Simulation summary

We ran detailed balance with unit sticking on r2SCAN+rVV10//rev-vdW-DF2 on CH₃NC(CH₃)NCH₂ on the (101̄5) surface of ruthenium (remark: the same calculation in rev-vdW-DF2 missed its lab check on binding energies) and found that its log10 of the desorption rate constant in s⁻¹ (200 °C) is -24.5, its log10 of the desorption rate constant in s⁻¹ (300 °C) is -17.0 and its log10 of the desorption rate constant in s⁻¹ (400 °C) is -11.7.

We ran detailed balance with unit sticking on r2SCAN+rVV10//rev-vdW-DF2 on CH₃CHCHC(CH₃)O adsorbed on the Al-terminated RuAl(100) surface (remark: the same calculation in rev-vdW-DF2 missed its lab check on binding energies) and found that its log10 of the desorption rate constant in s⁻¹ (200 °C) is -9.2, its log10 of the desorption rate constant in s⁻¹ (300 °C) is -4.3 and its log10 of the desorption rate constant in s⁻¹ (400 °C) is -0.9.

We ran detailed balance with unit sticking on optB88-vdW//rev-vdW-DF2 on SiH₄ on the (110) surface of tungsten (remark: the same calculation in rev-vdW-DF2 missed its lab check on binding energies) and found that its log10 of the desorption rate constant in s⁻¹ (200 °C) is -10.0, its log10 of the desorption rate constant in s⁻¹ (300 °C) is -5.5 and its log10 of the desorption rate constant in s⁻¹ (400 °C) is -2.3.

When RhCl3 adsorbed on Rh(111) is calculated with detailed balance with unit sticking on rev-vdW-DF2 (remark: this method missed its lab check on binding energies; some starts fell apart, so it may be short-lived), the log10 of the desorption rate constant in s⁻¹ (200 °C) is -34.0, the log10 of the desorption rate constant in s⁻¹ (300 °C) is -25.0 and the log10 of the desorption rate constant in s⁻¹ (400 °C) is -18.8.

When SiF2I2 adsorbed on Co/Si-terminated CoSi(100) is calculated with detailed balance with unit sticking on r2SCAN+rVV10//rev-vdW-DF2 (remark: the same calculation in rev-vdW-DF2 missed its lab check on binding energies; the slab's lower magnetic state isn't used), the log10 of the desorption rate constant in s⁻¹ (200 °C) is 2.9, the log10 of the desorption rate constant in s⁻¹ (300 °C) is 5.3 and the log10 of the desorption rate constant in s⁻¹ (400 °C) is 7.0.

When Ti(N(CH3)2)3Cp adsorbed on Al-terminated γ-TiAl(110) is calculated with detailed balance with unit sticking on optB88-vdW//rev-vdW-DF2 (remark: the same calculation in rev-vdW-DF2 missed its lab check on binding energies), the log10 of the desorption rate constant in s⁻¹ (200 °C) is 8.6, the log10 of the desorption rate constant in s⁻¹ (300 °C) is 10.6 and the log10 of the desorption rate constant in s⁻¹ (400 °C) is 12.0.

When SiF₄ on the (321) surface of molybdenum is calculated with detailed balance with unit sticking on rev-vdW-DF2 (remark: this method missed its lab check on binding energies), the log10 of the desorption rate constant in s⁻¹ (200 °C) is 12.3, the log10 of the desorption rate constant in s⁻¹ (300 °C) is 12.7 and the log10 of the desorption rate constant in s⁻¹ (400 °C) is 12.9.

When CO₂ adsorbed on CoSi₂(110) exposing both Co and Si atoms is calculated with detailed balance with unit sticking on optB88-vdW//rev-vdW-DF2 (remark: the same calculation in rev-vdW-DF2 missed its lab check on binding energies), the log10 of the desorption rate constant in s⁻¹ (200 °C) is 10.2, the log10 of the desorption rate constant in s⁻¹ (300 °C) is 11.3 and the log10 of the desorption rate constant in s⁻¹ (400 °C) is 12.1.

When the cyclo[CH₂CH₂CH₂CH₂CHCH] ring on the Ru/Si termination of CsCl-type RuSi(110) is calculated with detailed balance with unit sticking on r2SCAN+rVV10//rev-vdW-DF2 (remark: the same calculation in rev-vdW-DF2 missed its lab check on binding energies), the log10 of the desorption rate constant in s⁻¹ (200 °C) is 6.7, the log10 of the desorption rate constant in s⁻¹ (300 °C) is 8.5 and the log10 of the desorption rate constant in s⁻¹ (400 °C) is 9.7.

When AlH2(Me-amd) adsorbed on Al/Co-terminated CoAl(110) (Me-amd: N,N'-dimethylacetamidinate) is calculated with detailed balance with unit sticking on RPBE//rev-vdW-DF2 (remark: the same calculation in rev-vdW-DF2 missed its lab check on binding energies), the log10 of the desorption rate constant in s⁻¹ (200 °C) is -11.7, the log10 of the desorption rate constant in s⁻¹ (300 °C) is -6.7 and the log10 of the desorption rate constant in s⁻¹ (400 °C) is -3.1.

When NO adsorbed on RhAl(110) exposing both Al and Rh atoms is calculated with detailed balance with unit sticking on RPBE//rev-vdW-DF2 (remark: the same calculation in rev-vdW-DF2 missed its lab check on binding energies), the log10 of the desorption rate constant in s⁻¹ (200 °C) is 4.7, the log10 of the desorption rate constant in s⁻¹ (300 °C) is 6.7 and the log10 of the desorption rate constant in s⁻¹ (400 °C) is 8.0.

When SiI₃OCH(CH₃)₂ adsorbate on the silicon-terminated (111) face of TiSi₂ in the C54 structure is calculated with detailed balance with unit sticking on rev-vdW-DF2 (remark: this method missed its lab check on binding energies), the log10 of the desorption rate constant in s⁻¹ (200 °C) is 10.0, the log10 of the desorption rate constant in s⁻¹ (300 °C) is 11.3 and the log10 of the desorption rate constant in s⁻¹ (400 °C) is 12.2.